Computed values

| compound | space group | system | functional | remark | result |
|---|---|---|---|---|---|
| 4H-SiC | - | Os_Si, 4H polytype, charge -1, spin 1/2, on the hexagonal site of Si, about Cs symmetry, nucleus: Si with 4 C at 1.88 to 1.90 Å, 3.09 Å from the atom with the most spin, mean of 2 alike | r2SCAN on HSE06 geometries | - | integrated spin magnetization in the atom's Voronoi volume 0.011 electrons |
| hexagonal La₂O₃ | P3̄m1 | nearest-neighbor F_O–Ge_La pair, charge +1, spin 1/2, on the O site with 6 La at a mean 2.73 Å, about Cs symmetry, nucleus: La with 7 O at 2.34 to 2.70 Å, 3.48 Å from the atom with the most spin | r2SCAN on HSE06 geometries | this charge is never the stable one | integrated spin magnetization in the atom's Voronoi volume 0.005 electrons |
| HfO₂ | Pca2₁ | nearest-neighbor Al_Hf–F_O pair, charge -1, spin 1/2, on the O site with 3 Hf at a mean 2.10 Å, about C1 symmetry, nucleus: Hf with 6 O at 2.05 to 2.38 Å and 1 F at 2.47 Å, with the most spin | PBEsol on HSE06 geometries | this charge is never the stable one; the electron may be partly the host's own | integrated spin magnetization in the atom's Voronoi volume 0.228 electrons |
| HfSiO4 | I41/amd | F on O's site next to Y on Hf's site, charge -1, spin 1/2, about Cs symmetry, nucleus: Hf with 7 O at 2.10 to 2.23 Å and 1 F at 2.34 Å, 3.3 Å from the atom with the most spin | r2SCAN on HSE06 geometries | this charge is never the stable one | integrated spin magnetization in the atom's Voronoi volume 0.018 electrons |
| baddeleyite (ZrO₂) | - | nearest-neighbor Al_Zr–Al_Zr pair, charge -1, spin 1/2, about C1 symmetry, nucleus: Zr with 7 O at 2.09 to 2.25 Å, 3.42 Å from the atom with the most spin | PBEsol on HSE06 geometries | this charge is never the stable one | integrated spin magnetization in the atom's Voronoi volume -0.002 electrons |
| c-Si | - | nearest-neighbor N_Si–Se_Si pair, charge 0, spin 1/2, about C3v symmetry, nucleus: Si with 4 Si at 2.35 to 2.37 Å, 3.75 Å from the atom with the most spin, mean of 6 alike | PBEsol on HSE06 geometries | the cell is far too small for this state; sensitive to the k-mesh | integrated spin magnetization in the atom's Voronoi volume 0.010 electrons |
| wurtzite AlN | P6₃mc | nearest-neighbor Hf_Al–V_Al pair, charge -1, spin 1/2, about C1 symmetry, nucleus: Al with 4 N at 1.87 to 1.89 Å, 1.87 Å from the atom with the most spin | r2SCAN on HSE06 geometries | - | integrated spin magnetization in the atom's Voronoi volume -0.001 electrons |
| rutile SnO₂ | - | Rh_Sn, charge +1, spin 1, about D2h symmetry, nucleus: Sn with 6 O at 2.06 to 2.07 Å, 4.77 Å from the atom with the most spin, mean of 4 alike | HSE06 | - | integrated spin magnetization in the atom's Voronoi volume 0.000 electrons |
| HfZrO₄ | Pc | nearest-neighbor F_O–La_Hf pair, polar orthorhombic phase, Hf and Zr in alternate (001) planes, charge -1, spin 1/2, on the O site with 1 Hf and 2 Zr at a mean 2.11 Å, about C1 symmetry, nucleus: Zr with 6 O at 2.10 to 2.40 Å and 1 F at 2.16 Å, with the most spin | HSE06 | - | integrated spin magnetization in the atom's Voronoi volume 0.426 electrons; s-orbital spin population in the atom's PAW sphere 0.038 electrons; d contribution to the site's PAW-sphere spin magnetisation 0.314 electrons; f component of the site's PAW-sphere spin magnetisation 0.001 electrons |
| cubic Y₂O₃ | - | Zr_Y, charge 0, spin 1/2, on the Y site with 6 O at a mean 2.28 Å, about C3 symmetry, nucleus: Zr with 6 O at 2.17 to 2.25 Å, part of the defect and with the most spin | DD-PBE0 on HSE06 geometries | - | integrated spin magnetization in the atom's Voronoi volume 0.475 electrons |